## Hf<sub>2</sub>TiN<sub>3</sub> (hafnium titanium nitride) (I4/mmm, no. 139), ion: H, by: interstitial, directions: 1
r²SCAN (on a learned potential's structures, which DFT didn't relax again where its forces were small, with any size correction from that potential's own relaxations) results
interstitial H migration barrier along the lowest-energy path: 1.12 eV

## gadolinium pyrosilicate (P2<sub>1</sub>/c, no. 14)
r²SCAN (on a learned potential's structures, which DFT didn't relax again where its forces were small, with any size correction from that potential's own relaxations) results
interstitial H migration barrier along the lowest-energy path: 1.077 eV

## monoclinic MoO2 (P21/c), ion: H, by: interstitial, directions: 1
r²SCAN (on a learned potential's structures, which DFT didn't relax again where its forces were small, with any size correction from that potential's own relaxations) results
interstitial H migration barrier along the lowest-energy path: 1.007 eV

## Ca2SnO4 (Pbam)
r²SCAN (on a learned potential's structures, which DFT didn't relax again where its forces were small, with any size correction from that potential's own relaxations) results
interstitial H migration barrier along the lowest-energy path: 0.369 eV

## Gd<sub>2</sub>W<sub>2</sub>O<sub>9</sub> (gadolinium tungsten oxide) (P2<sub>1</sub>/c, no. 14)
r²SCAN (on a learned potential's structures, which DFT didn't relax again where its forces were small, with any size correction from that potential's own relaxations) results
interstitial H migration barrier along the lowest-energy path: 0.895 eV

## Nd<sub>3</sub>Fe<sub>3</sub>Sc<sub>2</sub>O<sub>12</sub> (neodymium iron scandium oxide) (Ia-3d, no. 230)
r²SCAN+U (on a learned potential's structures, which DFT didn't relax again where its forces were small, with any size correction from that potential's own relaxations) results
interstitial H migration barrier along the lowest-energy path: 0.588 eV

## manganese orthovanadate (Cmce, no. 64), ion: H, by: interstitial, directions: 1
r²SCAN+U (on a learned potential's structures, which DFT didn't relax again where its forces were small, with any size correction from that potential's own relaxations) results
interstitial H migration barrier along the lowest-energy path: 0.46 eV

## zircon-type calcium chromate, ion: H, by: interstitial, directions: 1
r²SCAN (on a learned potential's structures, which DFT didn't relax again where its forces were small, with any size correction from that potential's own relaxations) results
interstitial H migration barrier along the lowest-energy path: 0.262 eV

## scheelite-type lithium gadolinium molybdate (I-4, no. 82), ion: H, by: interstitial, directions: 1
r²SCAN (on a learned potential's structures, which DFT didn't relax again where its forces were small, with any size correction from that potential's own relaxations) results
remark: here with no correction for the supercell's size
interstitial H migration barrier along the lowest-energy path: 0.55 eV

## magnesium orthogermanate (Pnma, no. 62), ion: H, by: interstitial, directions: 1
r²SCAN (on a learned potential's structures, which DFT didn't relax again where its forces were small, with any size correction from that potential's own relaxations) results
interstitial H migration barrier along the lowest-energy path: 0.284 eV

## K2NiF4-type calcium orthogermanate (I4/mmm, no. 139)
r²SCAN (on a learned potential's structures, which DFT didn't relax again where its forces were small, with any size correction from that potential's own relaxations) results
interstitial H migration barrier along the lowest-energy path: 0.494 eV

## MnFe<sub>7</sub>(AsO<sub>4</sub>)<sub>8</sub> (Pm, no. 6)
r²SCAN+U (on a learned potential's structures, which DFT didn't relax again where its forces were small, with any size correction from that potential's own relaxations) results
interstitial H migration barrier along the lowest-energy path: 0.242 eV

## iron pyroborate (P-1, no. 2)
r²SCAN+U (on a learned potential's structures, which DFT didn't relax again where its forces were small, with any size correction from that potential's own relaxations) results
interstitial H migration barrier along the lowest-energy path: 0.217 eV

## double perovskite barium magnesium tungstate, ion: H, by: interstitial, directions: 1
r²SCAN (on a learned potential's structures, which DFT didn't relax again where its forces were small, with any size correction from that potential's own relaxations) results
interstitial H migration barrier along the lowest-energy path: 0.794 eV

## huntite-type HoFe₃(BO₃)₄ (R32, #155)
r²SCAN+U (on a learned potential's structures, which DFT didn't relax again where its forces were small, with any size correction from that potential's own relaxations) results
interstitial H migration barrier along the lowest-energy path: 0.873 eV

## La<sub>3</sub>InO<sub>6</sub> (lanthanum indium oxide) (Cmc2<sub>1</sub>, no. 36)
r²SCAN (on a learned potential's structures, which DFT didn't relax again where its forces were small, with any size correction from that potential's own relaxations) results
remark: here with no correction for the supercell's size
interstitial H migration barrier along the lowest-energy path: 0.367 eV

## GdVO4 (I41/amd)
r²SCAN+U (on a learned potential's structures, which DFT didn't relax again where its forces were small, with any size correction from that potential's own relaxations) results
interstitial H migration barrier along the lowest-energy path: 0.36 eV

## Ho<sub>2</sub>MgTiO<sub>6</sub> (holmium magnesium titanium oxide) (P2<sub>1</sub>/c, no. 14)
r²SCAN (on a learned potential's structures, which DFT didn't relax again where its forces were small, with any size correction from that potential's own relaxations) results
interstitial H migration barrier along the lowest-energy path: 0.541 eV

## samarium iodate (P2<sub>1</sub>/c, no. 14)
r²SCAN (on a learned potential's structures, which DFT didn't relax again where its forces were small, with any size correction from that potential's own relaxations) results
remark: here with no correction for the supercell's size
interstitial H migration barrier along the lowest-energy path: 0.579 eV

## wolframite-type manganese molybdate
r²SCAN+U (on a learned potential's structures, which DFT didn't relax again where its forces were small, with any size correction from that potential's own relaxations) results
interstitial H migration barrier along the lowest-energy path: 0.809 eV

## Al₃O₇SmSr (Cmm2)
r²SCAN (on a learned potential's structures, which DFT didn't relax again where its forces were small, with any size correction from that potential's own relaxations) results
remark: here with no correction for the supercell's size
interstitial H migration barrier along the lowest-energy path: 0.814 eV

## scandium vanadate (Cmcm, no. 63), ion: H, by: interstitial, directions: 1
r²SCAN (on a learned potential's structures, which DFT didn't relax again where its forces were small, with any size correction from that potential's own relaxations) results
interstitial H migration barrier along the lowest-energy path: 0.117 eV

## LuTiTaO<sub>6</sub> (lutetium titanium tantalum oxide) (P2<sub>1</sub>/c, no. 14)
r²SCAN (on a learned potential's structures, which DFT didn't relax again where its forces were small, with any size correction from that potential's own relaxations) results
remark: here with no correction for the supercell's size
interstitial H migration barrier along the lowest-energy path: 0.597 eV

## barium yttrium oxide (Pnma, no. 62)
r²SCAN (on a learned potential's structures, which DFT didn't relax again where its forces were small, with any size correction from that potential's own relaxations) results
interstitial H migration barrier along the lowest-energy path: 0.435 eV